Simulation summary

compound	space group	system	theory	remark	result
Cs2AgBiBr6 double perovskite	-	at 6 GPa	DFT-LDA	-	volume 29.6 Å³/atom
LiZrRuAs	F-43m	-	PBEsol+DMFT	-	largest lasting moment of a d shell in the paramagnet 0.047 μB; largest instantaneous moment of a d shell 1.446 μB
AlSiCN	P3m1	at 2 GPa	DD-PBE0	-	calculated smallest direct gap 5.597 eV
Zr2WC2	R3m	-	HSE06 hybrid DFT	-	volume 13.8 Å³/atom
CaWF6	Fm-3m	-	rSCAN	-	volume 18.7 Å³/atom
Li2CN2	R-3m	-	DFT (PBEsol)	-	static dielectric constant 5.7
ScBi3Se2Te4	Pm	-	rVV10	-	formation energy -0.55 eV/atom
TaCu6Al	P4/mmm	on the lattice of TaPd6Al	DFT (PBEsol)	-	mean distance to the nearest neighbour 2.742 Å; mean distance from the Cu site to its 12 nearest neighbours 2.744 Å
Ti3S2Se2Te2	P3m1	-	rev-vdW-DF2	-	volume 22.9 Å³/atom
K3AgBr2	I4/mmm	-	r2SCAN meta-GGA	-	hole mass (harmonic mean over directions) 2.789 m_e
LiScAlBiO6	R3	+3% uniaxial strain along [1-100]	AM05	-	energy relative to the unstrained cell 5.041 meV/atom; uniaxial stress, positive in tension 4.792 GPa
B5N2P2As	I-4m2	at 5 GPa	BEEF-vdW	without LO-TO splitting	highest zone-center phonon 936 cm-1
PtZr2S3Se3	P3m1	-	rVV10	without LO-TO splitting	highest zone-center phonon 310 cm-1
VRuO4	Cmmm	-	RPA@r²SCAN	-	formation energy -1.70 eV/atom
Ga2AlIn2As5	R3m	-	AM05	-	formation energy -0.27 eV/atom
BeCdHgS3	Cm	-	DFT (PBEsol)	-	formation energy -0.60 eV/atom